Relaxed structures from a DFT study of interstitial H in amorphous In-Si oxide (In:Si = 14:1)

They can include metastable forms and reference structures, such as a clean host or a free molecule. Learned potentials proposed many of the starting structures, and made any amorphous part.

A periodic cell (HIn56O92Si4, charge +1), relaxed in r2SCAN:
153
Lattice="12.6 0 0 0 12.6 0 0 0 12.6" pbc="T T T"
O 3.655 5.624 0.05
In 10.353 2.184 0.322
In 5.698 6.159 0.335
O 1.363 11.475 0.342
In 6.721 11.612 0.322
O 0.414 5.431 0.458
O 4.74 1.755 0.589
O 8.668 3.304 0.641
Si 11.756 6.49 0.572
O 7.772 6.756 0.732
In 6.868 2.379 0.762
O 5.319 8.268 0.836
In 1.11 9.286 0.807
O 10.503 0.138 0.957
O 11.656 10.128 1.13
O 2.56 3.366 1.221
O 8.424 10.433 1.167
In 0.461 3.406 1.349
O 7.609 0.551 1.368
In 3.372 11.811 1.38
In 9.284 5.061 1.502
In 12.381 12.211 1.635
In 7.381 8.636 1.687
O 10.973 3.632 1.992
O 2.442 7.053 2.023
O 2.879 9.889 2.058
O 5.417 11.363 2.143
O 11.447 6.814 2.162
In 3.131 5.074 2.306
O 5.067 6.027 2.425
In 9.08 12.285 2.505
O 0.114 1.623 2.563
In 4.161 8.181 2.632
O 3.004 0.716 2.712
In 4.55 2.067 2.691
O 6.587 3.051 2.85
In 11.04 8.935 2.846
O 0.533 8.825 2.881
O 8.957 8.419 3.11
In 0.73 6.78 3.202
O 1.215 4.749 3.307
O 8.457 5.37 3.352
O 6.111 8.647 3.405
O 0.549 11.609 3.437
O 10.422 10.892 3.509
In 6.328 4.933 3.629
Si 5.986 11.788 3.611
O 5.869 0.792 3.817
O 9.277 1.379 3.786
In 11.064 2.421 3.783
O 4.112 3.798 3.792
O 7.542 11.38 3.788
In 1.888 9.991 4.043
In 1.442 0.864 4.109
In 9.018 6.889 4.645
O 3.418 8.478 4.634
In 8.809 9.96 4.62
In 7.455 2.004 4.697
O 10.864 8.028 4.902
O 5.167 11.123 4.875
O 2.588 11.803 5.013
O 12.091 0.907 5.197
O 11.703 3.81 5.179
O 6.627 6.12 5.292
O 1.101 6.853 5.267
In 11.579 11.481 5.26
In 5.977 8.203 5.377
O 1.777 2.586 5.48
In 1.025 4.695 5.486
O 0.458 9.969 5.666
In 3.826 3.23 5.79
Si 4.016 11.888 5.78
O 5.989 3.211 5.992
O 8.693 3.395 5.983
O 8.005 8.587 5.956
O 9.618 11.262 5.973
O 4.378 0.799 6.18
In 3.034 7.276 6.401
In 12.388 8.007 6.441
O 2.943 5.118 6.532
O 7.441 0.858 6.6
O 9.192 6.157 6.605
In 10.574 4.494 6.785
In 7.286 4.812 6.831
In 0.211 1.924 6.896
O 3.731 10.867 7.029
O 4.952 7.904 7.063
O 12.453 5.413 7.269
In 1.556 10.772 7.361
In 8.177 11.589 7.356
O 1.505 0.336 7.524
O 1.738 8.54 7.528
O 12.001 11.435 7.586
In 5.715 1.615 7.673
In 8.958 2.13 7.695
O 11.023 2.502 7.765
In 9.226 7.994 7.798
O 3.854 2.818 7.852
H 12.427 12.262 7.889
O 11.28 8.31 8.121
O 9.177 4.294 8.44
O 5.973 5.101 8.479
O 9.257 10.061 8.493
O 9.302 0.275 8.608
O 6.67 11.061 8.68
O 0.913 2.858 8.762
In 2.587 1.461 8.872
In 3.732 4.626 8.869
In 4.614 10.919 8.874
O 3.526 6.673 9.015
In 5.592 7.267 9.009
O 4.563 0.396 9.087
O 7.218 2.339 9.076
In 0.54 5.019 9.187
O 7.592 7.933 9.164
In 10.736 11.375 9.331
O 2.197 10.612 9.446
In 2.361 8.419 9.545
O 9.993 6.557 9.68
Si 9.806 4.928 9.81
O 4.507 9.065 9.795
O 12.194 0.225 9.94
O 0.728 7.023 10.041
In 11.831 2.248 10.139
O 11.316 4.361 10.08
In 7.861 9.889 10.068
O 4.607 3.093 10.34
In 6.603 4.124 10.335
In 11.467 8.13 10.283
In 8.3 0.824 10.387
O 2.198 4.659 10.471
O 11.863 10.207 10.743
O 2.474 0.881 10.869
O 9.849 2.036 10.88
O 8.551 4.806 10.851
O 6.226 6.428 10.91
O 9.095 11.511 10.941
In 1.114 11.783 10.856
In 4.572 0.829 11.185
In 8.351 6.939 11.242
O 9.504 8.71 11.262
O 6.623 0.713 11.531
O 6.601 9.918 11.697
In 1.907 6.376 11.823
O 2.492 8.529 11.814
In 4.548 9.36 11.871
In 3.728 3.588 12.13
O 12.328 2.373 12.247
O 4.38 11.474 12.176
O 5.996 4.085 12.43
O 12.366 7.81 12.426
In 10.133 10.432 12.385
O 10.364 5.993 12.552

A periodic cell (HIn56O92Si4, charge +1), relaxed in HSE06:
153
Lattice="12.6 0 0 0 12.6 0 0 0 12.6" pbc="T T T"
In 5.699 6.186 0.311
O 1.336 11.474 0.334
In 6.722 11.604 0.328
In 10.362 2.198 0.351
O 0.427 5.465 0.442
O 4.771 1.789 0.618
Si 11.768 6.515 0.571
O 8.676 3.304 0.676
O 7.765 6.761 0.744
In 6.885 2.385 0.795
O 5.323 8.297 0.827
In 1.092 9.301 0.772
O 10.503 0.192 1.025
O 11.623 10.152 1.117
O 8.396 10.402 1.146
O 2.56 3.41 1.206
O 7.603 0.54 1.374
In 0.473 3.437 1.365
In 3.364 11.803 1.402
In 9.319 5.054 1.512
In 12.373 12.224 1.631
In 7.379 8.616 1.718
O 10.986 3.639 1.984
O 2.866 9.89 2.037
O 2.486 7.024 2.061
O 11.474 6.837 2.161
O 5.415 11.37 2.159
In 3.147 5.059 2.339
O 5.086 5.991 2.388
In 9.072 12.304 2.523
O 0.125 1.648 2.576
In 4.154 8.197 2.622
O 3.005 0.729 2.699
In 4.575 2.045 2.73
O 0.538 8.841 2.843
In 11.052 8.965 2.831
O 6.604 3.052 2.89
O 8.975 8.431 3.109
In 0.753 6.799 3.188
O 1.221 4.767 3.301
O 8.49 5.418 3.34
O 6.094 8.585 3.424
O 0.551 11.632 3.42
O 10.42 10.909 3.515
In 6.389 4.963 3.574
Si 5.992 11.782 3.624
O 5.896 0.786 3.835
O 9.278 1.391 3.804
In 11.068 2.426 3.776
O 4.094 3.758 3.8
O 7.543 11.355 3.786
In 1.87 10.018 4.021
In 1.444 0.882 4.104
In 9.101 6.899 4.636
O 3.344 8.501 4.59
In 8.826 9.957 4.619
In 7.457 2.004 4.73
O 10.871 8.094 4.886
O 5.164 11.133 4.884
O 2.594 11.82 4.993
O 11.632 3.911 5.072
O 12.11 0.913 5.2
O 6.591 6.055 5.293
O 1.035 6.86 5.257
In 11.57 11.508 5.264
In 6.028 8.125 5.393
O 1.75 2.599 5.507
In 0.98 4.694 5.466
O 0.458 10.013 5.665
In 3.801 3.289 5.816
Si 4.007 11.893 5.78
O 8.033 8.555 5.923
O 8.641 3.394 5.995
O 9.621 11.251 5.974
O 5.949 3.181 6.051
O 4.372 0.79 6.208
In 3.002 7.294 6.321
In 12.383 8.069 6.414
O 2.911 5.159 6.473
O 7.449 0.862 6.623
O 9.202 6.15 6.578
In 10.558 4.47 6.751
In 7.256 4.793 6.831
In 0.217 1.893 6.927
O 4.924 7.848 7.028
O 3.71 10.872 7.028
O 12.455 5.312 7.263
In 1.551 10.767 7.376
In 8.209 11.607 7.367
O 1.744 8.526 7.509
O 1.504 0.319 7.554
O 10.994 2.5 7.647
O 11.997 11.436 7.609
In 5.707 1.629 7.673
In 8.946 2.136 7.71
In 9.217 7.984 7.782
O 3.815 2.847 7.877
H 12.441 12.246 7.919
O 11.266 8.251 8.09
O 9.181 4.293 8.429
O 5.983 5.095 8.498
O 9.273 10.057 8.492
O 9.304 0.287 8.635
O 6.69 11.025 8.626
O 0.867 2.791 8.808
In 4.658 10.924 8.833
In 2.591 1.458 8.88
In 3.744 4.626 8.938
In 5.595 7.268 9.005
O 4.583 0.391 9.096
O 7.218 2.332 9.093
O 3.571 6.663 9.126
O 7.575 7.946 9.1
In 0.516 4.992 9.173
In 10.73 11.374 9.349
O 2.135 10.575 9.447
In 2.366 8.405 9.528
O 9.995 6.541 9.695
Si 9.811 4.913 9.798
O 4.493 9.098 9.775
O 12.185 0.204 9.992
O 0.723 7.019 10.026
In 7.859 9.87 10.045
O 11.309 4.329 10.071
In 11.865 2.228 10.219
In 6.623 4.118 10.337
In 11.465 8.117 10.251
In 8.313 0.82 10.415
O 4.612 3.107 10.373
O 2.157 4.652 10.425
O 11.814 10.168 10.732
O 8.569 4.782 10.848
O 2.498 0.849 10.855
O 9.872 2.005 10.917
O 6.28 6.447 10.907
O 9.092 11.495 10.946
In 1.129 11.775 10.852
In 4.582 0.817 11.195
O 9.466 8.686 11.238
In 8.376 6.903 11.27
O 6.627 0.709 11.54
O 6.556 9.99 11.626
In 1.924 6.35 11.774
O 2.49 8.52 11.809
In 4.536 9.381 11.856
In 3.818 3.591 12.194
O 4.358 11.488 12.207
O 12.335 2.385 12.288
O 6.036 4.097 12.433
O 12.34 7.84 12.416
In 10.103 10.371 12.366
O 3.677 5.637 12.595
O 10.369 6.006 12.576

A periodic cell (HIn56O92Si4, charge +1), relaxed in r2SCAN:
153
Lattice="12.6 0 0 0 12.6 0 0 0 12.6" pbc="T T T"
O 3.628 5.634 0.025
In 5.694 6.194 0.306
O 1.35 11.522 0.334
In 6.729 11.627 0.319
O 0.435 5.445 0.414
In 10.345 2.212 0.455
Si 11.767 6.495 0.52
O 4.725 1.727 0.595
O 8.631 3.324 0.682
O 7.787 6.773 0.73
In 6.844 2.371 0.779
O 5.321 8.311 0.818
In 1.106 9.294 0.78
O 10.507 0.156 1
O 11.665 10.166 1.11
O 8.432 10.442 1.158
O 2.639 3.36 1.287
O 7.565 0.55 1.435
In 3.348 11.869 1.373
In 0.492 3.466 1.494
In 9.302 5.084 1.512
In 7.386 8.641 1.681
In 12.41 12.28 1.657
O 10.954 3.648 2.017
O 2.858 9.934 2.045
O 11.434 6.819 2.107
O 2.435 7.11 2.075
O 5.387 11.407 2.131
In 3.137 5.163 2.268
O 5.091 6.095 2.366
In 9.083 12.285 2.515
In 4.164 8.245 2.621
O 0.111 1.661 2.654
In 4.411 2.172 2.663
O 2.967 0.729 2.767
O 0.506 8.823 2.845
In 11.024 8.952 2.809
O 6.529 3.007 2.872
O 8.962 8.423 3.11
O 1.203 4.75 3.242
In 0.679 6.775 3.208
O 8.417 5.397 3.342
O 6.123 8.667 3.414
O 10.388 10.869 3.521
O 0.508 11.645 3.48
In 6.304 4.949 3.566
Si 5.944 11.783 3.602
O 9.268 1.389 3.795
O 4.165 3.956 3.777
O 7.506 11.432 3.78
In 11.063 2.431 3.874
O 5.732 0.783 3.952
In 1.821 9.992 4.017
In 1.423 0.91 4.238
In 9.1 6.873 4.62
O 3.413 8.526 4.622
In 8.729 9.969 4.6
In 7.454 2.037 4.683
O 10.943 7.928 4.84
O 5.156 11.009 4.835
O 11.524 4.136 4.928
O 2.585 11.744 4.999
H 5.079 0.792 5.304
O 12.094 0.946 5.273
O 6.474 6.065 5.288
O 1.126 6.768 5.252
In 11.538 11.476 5.262
O 1.91 2.689 5.359
In 5.966 8.15 5.385
In 0.921 4.585 5.475
O 0.431 9.914 5.662
In 3.81 3.477 5.799
Si 3.978 11.651 5.775
O 8.596 3.433 5.949
O 8 8.549 5.925
O 9.523 11.302 5.926
O 5.912 3.167 6.026
O 4.524 0.58 6.138
In 2.995 7.319 6.331
In 12.398 7.938 6.435
O 7.386 0.901 6.619
O 9.138 6.163 6.592
In 10.539 4.482 6.713
O 2.92 5.199 6.724
In 7.24 4.847 6.814
O 3.7 10.722 7.049
O 4.914 7.839 7.08
O 12.413 5.403 7.232
O 1.766 0.309 7.446
In 12.454 1.17 7.4
In 1.414 10.797 7.402
In 8.151 11.632 7.367
O 11.97 11.627 7.427
O 10.922 2.509 7.505
O 1.716 8.507 7.536
In 8.903 2.166 7.684
In 5.713 1.709 7.754
O 3.844 2.828 7.826
In 9.212 8.004 7.783
O 11.27 8.327 8.093
O 9.187 4.299 8.418
O 5.958 5.106 8.484
O 9.259 10.085 8.461
O 9.311 0.315 8.608
O 6.658 11.06 8.671
O 0.771 2.733 8.817
In 2.565 1.539 8.885
In 3.73 4.669 8.866
In 4.601 10.957 8.874
In 5.602 7.292 9.047
O 4.57 0.428 9.068
O 7.239 2.367 9.133
In 0.51 4.946 9.115
O 7.598 7.957 9.158
In 10.801 11.39 9.189
O 3.594 6.672 9.369
O 2.163 10.611 9.441
In 2.374 8.434 9.534
O 10.007 6.545 9.667
O 12.245 0.299 9.825
Si 9.815 4.914 9.791
O 4.512 9.115 9.789
O 0.723 6.991 9.982
O 11.315 4.331 10.084
In 7.882 9.912 10.06
In 11.485 8.139 10.248
O 4.613 3.097 10.337
In 8.375 0.854 10.428
In 11.952 2.28 10.413
In 6.607 4.154 10.36
O 2.146 4.564 10.414
O 11.884 10.255 10.668
O 8.574 4.783 10.845
In 1.105 11.797 10.838
O 2.48 0.894 10.867
O 6.299 6.417 10.915
O 9.124 11.524 10.917
O 9.936 2.016 10.998
In 4.591 0.841 11.171
O 9.533 8.726 11.236
In 8.416 6.929 11.257
O 6.657 0.745 11.542
In 1.923 6.349 11.695
O 6.598 9.957 11.675
O 2.477 8.546 11.804
In 4.534 9.4 11.861
In 3.739 3.583 12.139
O 4.369 11.506 12.171
O 12.388 2.316 12.446
O 12.339 7.832 12.374
In 10.157 10.457 12.351
O 5.966 4.092 12.455
O 10.367 5.982 12.519

A periodic cell (HIn56O92Si4, charge +1), relaxed in HSE06:
153
Lattice="12.6 0 0 0 12.6 0 0 0 12.6" pbc="T T T"
In 5.69 6.221 0.284
O 1.324 11.515 0.334
In 6.734 11.619 0.321
O 0.439 5.471 0.398
In 10.358 2.221 0.464
Si 11.772 6.512 0.532
O 4.76 1.777 0.611
O 8.648 3.321 0.715
O 7.77 6.78 0.744
In 6.867 2.379 0.793
O 5.317 8.336 0.811
In 1.087 9.303 0.757
O 10.51 0.202 1.06
O 11.633 10.176 1.104
O 8.404 10.411 1.14
O 2.626 3.396 1.252
O 7.567 0.542 1.428
In 3.337 11.849 1.4
In 0.499 3.48 1.486
In 9.328 5.065 1.544
In 7.381 8.623 1.711
In 12.395 12.271 1.663
O 10.968 3.647 2.024
O 2.846 9.927 2.035
O 11.469 6.832 2.122
O 2.468 7.08 2.101
O 5.387 11.413 2.142
In 3.149 5.141 2.279
O 5.1 6.062 2.334
In 9.076 12.298 2.525
O 0.122 1.671 2.65
In 4.154 8.249 2.617
O 2.982 0.744 2.748
In 4.463 2.143 2.691
O 0.516 8.833 2.823
In 11.038 8.97 2.807
O 6.561 3.004 2.9
O 8.978 8.435 3.111
O 1.205 4.762 3.239
In 0.713 6.791 3.207
O 8.431 5.434 3.344
O 6.101 8.615 3.424
In 6.326 4.955 3.536
O 10.394 10.884 3.525
O 0.522 11.658 3.466
Si 5.951 11.776 3.61
O 9.273 1.389 3.815
O 4.177 3.923 3.767
O 7.509 11.404 3.774
In 11.074 2.415 3.862
O 5.759 0.775 3.963
In 1.811 10.008 4.011
In 1.435 0.925 4.216
In 9.157 6.882 4.614
O 3.344 8.531 4.594
In 8.751 9.969 4.596
In 7.466 2.033 4.714
O 10.951 7.977 4.834
O 5.156 11.01 4.839
O 11.507 4.11 4.923
O 2.597 11.762 4.977
H 5.095 0.784 5.335
O 12.12 0.94 5.265
O 1.919 2.705 5.344
O 6.43 6.014 5.286
O 1.089 6.763 5.26
In 11.535 11.497 5.272
In 6.012 8.095 5.389
In 0.899 4.577 5.454
O 0.431 9.96 5.672
In 3.809 3.496 5.802
Si 3.975 11.654 5.769
O 8.028 8.527 5.891
O 9.529 11.287 5.927
O 8.568 3.428 5.976
O 4.537 0.57 6.149
O 5.892 3.146 6.054
In 2.988 7.334 6.311
In 12.405 7.991 6.414
O 7.393 0.905 6.644
O 9.14 6.15 6.569
In 10.529 4.458 6.705
O 2.949 5.222 6.704
In 7.223 4.837 6.808
O 4.913 7.843 7.05
O 3.68 10.747 7.054
O 12.418 5.314 7.223
In 12.45 1.182 7.388
In 1.401 10.821 7.422
In 8.188 11.646 7.376
O 11.96 11.655 7.447
O 1.752 0.318 7.469
O 10.893 2.479 7.466
O 1.714 8.507 7.52
In 8.888 2.17 7.714
In 5.708 1.719 7.77
O 3.829 2.836 7.84
In 9.2 8.001 7.764
O 11.251 8.258 8.064
O 9.198 4.301 8.417
O 5.965 5.113 8.485
O 9.282 10.083 8.466
O 9.304 0.321 8.64
O 6.689 11.027 8.621
O 0.737 2.688 8.84
In 4.661 10.957 8.833
In 2.561 1.548 8.89
In 3.73 4.691 8.854
In 5.599 7.308 9.035
O 4.593 0.416 9.08
O 7.233 2.369 9.145
In 0.485 4.93 9.107
O 7.573 7.98 9.088
In 10.8 11.395 9.212
O 3.612 6.694 9.361
O 2.074 10.581 9.446
In 2.362 8.434 9.524
O 10 6.537 9.697
Si 9.815 4.908 9.793
O 4.481 9.15 9.779
O 12.223 0.268 9.907
O 0.714 6.999 9.982
In 7.883 9.894 10.044
O 11.307 4.315 10.084
In 11.473 8.128 10.225
O 2.132 4.593 10.337
In 11.939 2.26 10.429
O 4.612 3.119 10.353
In 6.608 4.163 10.351
In 8.375 0.84 10.456
O 11.821 10.209 10.666
O 2.501 0.876 10.849
O 8.577 4.765 10.845
In 1.121 11.803 10.85
O 6.331 6.442 10.905
O 9.109 11.507 10.934
O 9.93 1.998 11.022
In 4.594 0.833 11.182
O 9.482 8.7 11.224
In 8.432 6.894 11.299
O 6.652 0.743 11.55
O 6.548 10.028 11.607
In 1.928 6.33 11.663
O 2.469 8.541 11.805
In 4.517 9.424 11.853
In 3.819 3.594 12.178
O 4.337 11.522 12.202
In 10.134 10.395 12.332
O 12.38 2.352 12.445
O 6.006 4.112 12.449
O 12.305 7.853 12.376
O 3.641 5.645 12.583
O 10.36 5.989 12.566

A periodic cell (HIn56O92Si4, charge -1), relaxed in r2SCAN:
153
Lattice="12.6 0 0 0 12.6 0 0 0 12.6" pbc="T T T"
O 3.696 5.642 0.015
In 5.714 6.161 0.316
O 1.361 11.497 0.288
In 6.782 11.642 0.278
In 10.339 2.203 0.44
O 0.485 5.517 0.427
Si 11.816 6.548 0.5
O 4.746 1.748 0.649
O 8.656 3.366 0.749
O 7.822 6.745 0.818
O 5.33 8.255 0.848
In 1.117 9.315 0.755
O 10.566 0.152 0.987
In 6.836 2.437 0.951
O 11.686 10.174 1.135
O 8.467 10.459 1.16
O 7.729 0.606 1.264
O 2.624 3.415 1.312
In 3.389 11.797 1.321
In 0.509 3.488 1.485
In 9.453 5.103 1.522
In 7.399 8.674 1.675
In 12.469 12.281 1.653
O 11.005 3.641 2.013
O 2.889 9.88 2.045
O 11.455 6.833 2.094
O 5.446 11.355 2.059
O 2.555 6.952 2.209
O 5.159 5.919 2.394
In 9.116 12.313 2.503
O 0.112 1.645 2.645
In 3.231 5.024 2.604
O 2.853 0.615 2.654
In 4.245 2.155 2.745
In 4.181 8.19 2.653
O 0.574 8.774 2.831
In 11.084 8.987 2.849
O 6.605 3.17 2.979
O 8.992 8.472 3.117
In 0.72 6.712 3.181
O 1.2 4.674 3.309
O 8.732 5.466 3.414
O 6.147 8.584 3.424
In 6.701 5.133 3.456
O 10.39 10.891 3.541
O 0.501 11.579 3.48
Si 5.96 11.841 3.531
O 5.847 0.842 3.675
O 7.519 11.443 3.717
O 9.257 1.411 3.786
In 11.077 2.406 3.884
In 1.882 9.98 4.041
In 1.401 0.859 4.222
In 8.701 10.016 4.599
In 7.394 2.027 4.69
In 9.156 7.016 4.697
O 3.5 8.515 4.683
O 5.152 11.149 4.786
O 11.541 4.095 4.945
O 10.973 8.039 4.893
O 3.728 5.267 4.954
O 2.585 11.784 5.023
H 4.675 5.507 5.07
O 1.106 6.737 5.236
O 12.081 0.899 5.265
O 6.432 6.08 5.259
In 11.549 11.428 5.292
O 1.809 2.653 5.402
In 5.869 8.196 5.428
In 3.858 3.007 5.59
In 0.904 4.582 5.588
O 0.475 9.891 5.667
Si 4.023 11.856 5.771
O 7.932 8.614 5.935
O 5.945 3.184 6
O 8.576 3.465 5.952
O 9.521 11.297 5.956
O 4.431 0.758 6.165
In 2.963 7.11 6.303
In 12.427 7.891 6.498
O 7.411 0.892 6.613
O 9.061 6.217 6.616
In 10.456 4.489 6.662
In 7.182 4.856 6.81
O 3.789 10.809 7.001
O 4.864 7.648 7.116
O 12.171 5.588 7.186
In 12.453 1.175 7.391
O 2.278 5.286 7.386
In 1.493 10.793 7.357
In 8.144 11.631 7.395
O 11.997 11.611 7.434
O 1.752 0.304 7.494
O 10.904 2.507 7.463
O 1.78 8.488 7.51
In 5.694 1.676 7.698
In 8.892 2.17 7.682
O 3.863 2.906 7.757
In 9.213 8.022 7.832
O 11.273 8.412 8.116
O 9.173 4.314 8.411
O 5.959 5.117 8.521
O 9.253 10.104 8.498
O 9.309 0.321 8.626
O 0.769 2.757 8.745
O 6.652 11.084 8.71
In 2.594 1.605 8.841
In 3.702 4.669 8.926
In 0.625 5.034 8.924
In 4.579 11.001 8.879
O 4.556 0.468 9.08
O 7.229 2.363 9.117
In 5.612 7.277 9.107
O 7.572 8.005 9.145
In 10.812 11.413 9.182
O 2.184 10.605 9.421
In 2.418 8.422 9.511
O 9.993 6.584 9.649
O 3.654 6.657 9.659
O 12.224 0.348 9.831
Si 9.852 4.939 9.755
O 4.544 9.143 9.78
O 11.373 4.396 9.989
O 0.752 7.029 9.971
In 7.869 9.919 10.091
In 11.513 8.162 10.243
In 8.374 0.877 10.446
In 11.99 2.369 10.383
O 4.606 3.102 10.361
In 6.653 4.135 10.359
O 2.098 4.511 10.443
O 11.88 10.294 10.68
O 2.466 0.923 10.833
O 8.64 4.774 10.846
In 1.115 11.831 10.788
O 9.948 2.051 10.98
O 6.402 6.424 10.955
O 9.1 11.536 10.954
In 4.573 0.875 11.183
In 8.481 6.908 11.326
O 9.548 8.731 11.257
O 6.618 0.652 11.463
In 2.02 6.307 11.633
O 2.499 8.546 11.825
O 6.633 9.877 11.751
In 4.554 9.359 11.87
O 4.361 11.475 12.102
In 3.777 3.606 12.194
O 12.382 2.371 12.425
O 6.03 4.069 12.441
O 12.328 7.901 12.359
In 10.191 10.477 12.355
O 10.421 6.018 12.487

A periodic cell (HIn56O92Si4, charge -1), relaxed in HSE06:
153
Lattice="12.6 0 0 0 12.6 0 0 0 12.6" pbc="T T T"
In 5.718 6.21 0.29
O 1.327 11.487 0.289
In 6.765 11.636 0.28
In 10.376 2.211 0.44
O 0.485 5.537 0.412
Si 11.816 6.558 0.511
O 4.801 1.805 0.668
In 1.093 9.321 0.73
O 8.704 3.364 0.786
O 7.799 6.767 0.844
O 5.321 8.292 0.847
O 10.57 0.196 1.041
In 6.879 2.468 1.004
O 11.648 10.174 1.13
O 8.431 10.439 1.145
O 7.72 0.604 1.249
O 2.643 3.493 1.302
In 3.372 11.771 1.351
In 0.544 3.492 1.481
In 9.516 5.067 1.583
In 7.39 8.668 1.708
In 12.45 12.261 1.665
O 11.05 3.63 2.03
O 2.87 9.864 2.033
O 11.482 6.829 2.109
O 5.437 11.374 2.079
O 2.599 6.879 2.224
O 5.166 5.867 2.348
In 9.103 12.332 2.502
O 2.863 0.635 2.625
O 0.134 1.638 2.635
In 4.156 8.185 2.644
In 3.257 4.971 2.728
In 4.273 2.143 2.769
O 0.582 8.771 2.803
In 11.098 9.001 2.854
O 6.694 3.185 3.021
O 9.007 8.488 3.122
In 0.759 6.717 3.167
O 1.193 4.675 3.326
In 6.718 5.158 3.422
O 8.74 5.509 3.415
O 6.117 8.53 3.431
O 10.397 10.908 3.542
O 0.515 11.575 3.469
Si 5.967 11.851 3.544
O 5.878 0.852 3.69
O 7.521 11.428 3.705
O 9.271 1.406 3.803
In 11.102 2.377 3.875
In 1.871 9.979 4.043
In 1.417 0.859 4.203
O 3.419 8.517 4.645
In 8.718 10.027 4.588
In 7.413 2.034 4.723
In 9.204 7.031 4.698
O 5.168 11.172 4.807
O 10.992 8.068 4.882
O 11.536 4.046 4.961
O 3.756 5.262 4.973
O 2.605 11.798 4.984
H 4.703 5.494 5.085
O 1.087 6.736 5.228
O 12.106 0.885 5.256
O 6.417 6.033 5.251
In 11.542 11.44 5.306
O 1.829 2.659 5.375
In 5.925 8.139 5.428
In 3.857 3.006 5.633
In 0.89 4.577 5.579
O 0.467 9.928 5.679
Si 4.017 11.87 5.77
O 7.965 8.596 5.891
O 5.931 3.164 6.043
O 8.557 3.459 5.98
O 9.521 11.286 5.956
O 4.424 0.767 6.176
In 2.95 7.122 6.293
In 12.433 7.909 6.483
O 7.419 0.897 6.639
O 9.066 6.209 6.596
In 10.443 4.465 6.657
In 7.17 4.843 6.81
O 3.757 10.836 7.003
O 4.859 7.657 7.071
O 12.16 5.553 7.166
O 2.272 5.278 7.347
In 12.441 1.179 7.378
O 10.874 2.481 7.445
In 1.467 10.806 7.377
In 8.178 11.643 7.408
O 1.731 0.304 7.491
O 1.765 8.483 7.496
O 11.972 11.636 7.454
In 5.693 1.671 7.718
In 8.875 2.175 7.719
O 3.851 2.896 7.797
In 9.197 8.019 7.817
O 11.249 8.353 8.087
O 9.169 4.319 8.407
O 5.963 5.12 8.52
O 9.272 10.105 8.509
O 9.298 0.329 8.659
O 0.743 2.717 8.742
O 6.672 11.066 8.665
In 2.578 1.586 8.84
In 4.626 10.997 8.84
In 3.675 4.673 8.93
In 0.603 5.042 8.89
O 7.516 8.059 9.029
O 4.563 0.452 9.087
O 7.221 2.365 9.137
In 5.605 7.28 9.086
In 10.804 11.427 9.214
O 2.099 10.581 9.422
In 2.4 8.426 9.501
O 3.657 6.679 9.57
O 9.97 6.579 9.675
Si 9.845 4.936 9.751
O 4.505 9.171 9.771
O 12.212 0.328 9.9
O 11.363 4.388 9.969
O 0.736 7.054 9.964
In 7.859 9.9 10.072
In 11.495 8.159 10.217
In 11.986 2.366 10.383
O 4.605 3.129 10.402
In 6.652 4.151 10.354
O 2.045 4.556 10.356
In 8.374 0.862 10.482
O 11.825 10.255 10.679
O 2.479 0.899 10.815
O 8.647 4.748 10.847
In 1.122 11.832 10.801
O 6.453 6.455 10.937
O 9.952 2.026 11
O 9.094 11.515 10.965
In 4.57 0.88 11.189
O 9.499 8.701 11.247
O 6.6 0.598 11.435
In 8.516 6.857 11.4
In 1.998 6.287 11.606
O 6.583 9.929 11.692
O 2.484 8.546 11.824
In 4.53 9.383 11.861
O 4.324 11.492 12.138
In 3.908 3.636 12.278
In 10.158 10.413 12.341
O 12.388 2.423 12.413
O 3.751 5.686 12.446
O 12.289 7.912 12.36
O 6.099 4.101 12.455
O 10.409 6.012 12.538
